{"formula": "reduced-density amorphous InGaZnO4 (ρ = 5.24 g cm⁻³)", "case": "Zn atom (bonded to 4 O at 1.89 to 2.14 Å), pristine structure from quench run 6", "xc": "DFT-r2SCAN", "remark": "such values missed their lab check; a learned potential made the glass", "⁶⁷Zn quadrupole coupling C_Q (eQV_zz/h) [MHz]": 26.3, "electric field gradient asymmetry parameter": 0.78}